Crystal  Space group  Method  Remark  Heat of formation [eV/atom]
InB6N4Sb3  Imm2  DFT-LDA  doubtful: it includes the strain energy of another functional's geometry  0.26
Ru3Ag2Mn7  No. 156  SevenNet-0 (machine-learned potential)  -  0.24
IrNi2Sn  P4/mmm  DFT (PBEsol)  -  -0.14
In3Ga2BSb6  P3m1  LAK  doubtful: it includes the strain energy of another functional's geometry  -0.04
Pb3FeNb2O9  P-3m1  r²SCAN+rVV10  doubtful: it includes the strain energy of another functional's geometry  -2.12
HfGeO4 (hafnium germanate)  No. 14  MACE-MPA-0 (machine-learned potential)  -  -2.68
CdInAsS  No. 160  SOGGA  -  -0.35
HfNbO4  P-421m  DFT (r2SCAN)  -  -3.27